First-principles data

With DFT-HSE06, we obtain for monoclinic Bi₂FeMoO₇ in Cc a mean altermagnetic splitting in HSE06 of 0.234 eV.
Calculations on tetragonal BaMn₂O₄ in I4₁/a with a test of r2SCAN's magnetic order (no splitting calculated) (remark: not an altermagnet) yield a mean altermagnetic splitting in HSE06 of 0.000 eV.
Calculations on monoclinic NiFeHTeO₆ in P2₁ with DFT-HSE06 yield a mean altermagnetic splitting in HSE06 of 0.039 eV.
With DFT-HSE06, we obtain for tetragonal NiUO₄ in I4₁md a mean altermagnetic splitting in HSE06 of 0.057 eV.
Calculations on NiMnO3 in Pnnm with DFT-HSE06 yield a mean altermagnetic splitting in HSE06 of 0.052 eV.
With a test of r2SCAN+U's magnetic order (no splitting calculated), we obtain for monoclinic La₃Ni₂IrO₉ in C2/c (remark: not an altermagnet, but too close in energy to one to be ranked) a mean altermagnetic splitting in HSE06 of 0.000 eV.
With DFT-HSE06, we obtain for monoclinic Fe₂VO₅ in C2/c a mean altermagnetic splitting in HSE06 of 0.281 eV.
With a test of r2SCAN's magnetic order (no splitting calculated), we obtain for tetragonal MnZrO₄ in I4₁md (remark: not an altermagnet) a mean altermagnetic splitting in HSE06 of 0.000 eV.
Calculations on monoclinic Co₂O(AsO₄) in C2/c with DFT-HSE06 yield a mean altermagnetic splitting in HSE06 of 0.064 eV.
With a test of r2SCAN's magnetic order (no splitting calculated), we obtain for rhombohedral YCrS₃ in R3c a mean altermagnetic splitting in HSE06 of 0.000 eV.
With DFT-HSE06, we obtain for tetragonal lithium nickel oxide in I4₁/a a mean altermagnetic splitting in HSE06 of 0.075 eV.
Calculations on triclinic SnV₃O₈ in P1 with a test of r2SCAN+U's magnetic order (no splitting calculated) (remark: not an altermagnet) yield a mean altermagnetic splitting in HSE06 of 0.000 eV.
Calculations on LaCrS3 in Pnma with a test of r2SCAN's magnetic order (no splitting calculated) yield a mean altermagnetic splitting in HSE06 of 0.000 eV.
Calculations on tetragonal PdVF₅ in P4₂/mnm with DFT-HSE06 yield a mean altermagnetic splitting in HSE06 of 0.030 eV.
With DFT-HSE06, we obtain for orthorhombic molybdenum pentoxide in Cccm a mean altermagnetic splitting in HSE06 of 0.366 eV.
Calculations on monoclinic BiMoO₄ in C2/c with a test of r2SCAN's magnetic order (no splitting calculated) (remark: not an altermagnet) yield a mean altermagnetic splitting in HSE06 of 0.000 eV.